Calculated properties

Mg3Hg2O5 (Immm)
functional: PET-OMAD-S (machine-learned potential)
atomic volume: 11.5 Å^3/atom